Calculated properties

[DFT-r2SCAN] Rb₂W₃O₉(TeO₃) [#159], at 600 K: a-axis κph within one 100 nm crystallite = 1.1 W/mK, lattice thermal conductivity along the b axis within a single 100 nm grain = 1.1 W/mK, lattice thermal conductivity κL of an individual 100 nm crystallite along the c axis = 0.48 W/mK
[DFT-r2SCAN] NdP₅ [#11], at 300 K: a-axis κph within one 100 nm crystallite = 2.8 W/mK, lattice thermal conductivity along the b axis within a single 100 nm grain = 4.9 W/mK, lattice thermal conductivity κL of an individual 100 nm crystallite along the c axis = 3.7 W/mK
[r²SCAN+U] FeAlTiO₅ [#36], at 600 K: a-axis κph within one 100 nm crystallite = 4.0 W/mK, lattice thermal conductivity along the b axis within a single 100 nm grain = 3.5 W/mK, lattice thermal conductivity κL of an individual 100 nm crystallite along the c axis = 3.9 W/mK
[DFT-r2SCAN] RbLaMo2O8 [P4/nnc], at 600 K: a-axis κph within one 100 nm crystallite = 1.0 W/mK, lattice thermal conductivity along the b axis within a single 100 nm grain = 1.0 W/mK, lattice thermal conductivity κL of an individual 100 nm crystallite along the c axis = 1.2 W/mK
[DFT-r2SCAN] wurtzite beryllium telluride, at 300 K: a-axis κph within one 100 nm crystallite = 23 W/mK, lattice thermal conductivity along the b axis within a single 100 nm grain = 23 W/mK, lattice thermal conductivity κL of an individual 100 nm crystallite along the c axis = 22 W/mK
[r²SCAN+U] monoclinic cerium niobate, at 300 K: a-axis κph within one 100 nm crystallite = 2.6 W/mK, lattice thermal conductivity along the b axis within a single 100 nm grain = 2.1 W/mK, lattice thermal conductivity κL of an individual 100 nm crystallite along the c axis = 2.8 W/mK
[DFT-r2SCAN] marcasite-type nickel diselenide [#58], at 300 K: a-axis κph within one 100 nm crystallite = 6.8 W/mK, lattice thermal conductivity along the b axis within a single 100 nm grain = 7.3 W/mK, lattice thermal conductivity κL of an individual 100 nm crystallite along the c axis = 8.7 W/mK
[DFT-r2SCAN] M'-fergusonite holmium tantalate, at 600 K: a-axis κph within one 100 nm crystallite = 3.2 W/mK, lattice thermal conductivity along the b axis within a single 100 nm grain = 2.3 W/mK, lattice thermal conductivity κL of an individual 100 nm crystallite along the c axis = 3.2 W/mK
[DFT-r2SCAN] NdSF [#129], at 600 K: a-axis κph within one 100 nm crystallite = 2.3 W/mK, lattice thermal conductivity along the b axis within a single 100 nm grain = 2.3 W/mK, lattice thermal conductivity κL of an individual 100 nm crystallite along the c axis = 2.0 W/mK
[r²SCAN+rVV10] Ba₂Zn₂Sb₂O [#194], at 300 K: a-axis κph within one 100 nm crystallite = 2.7 W/mK, lattice thermal conductivity along the b axis within a single 100 nm grain = 2.7 W/mK, lattice thermal conductivity κL of an individual 100 nm crystallite along the c axis = 1.9 W/mK
[DFT-r2SCAN] BaGa2SiS6 [P1], at 600 K: a-axis κph within one 100 nm crystallite = 0.52 W/mK, lattice thermal conductivity along the b axis within a single 100 nm grain = 0.57 W/mK, lattice thermal conductivity κL of an individual 100 nm crystallite along the c axis = 0.54 W/mK
[DFT-r2SCAN] Sr₇Hf(BO₃)₆ [#148], at 300 K: a-axis κph within one 100 nm crystallite = 0.92 W/mK, lattice thermal conductivity along the b axis within a single 100 nm grain = 0.92 W/mK, lattice thermal conductivity κL of an individual 100 nm crystallite along the c axis = 1.1 W/mK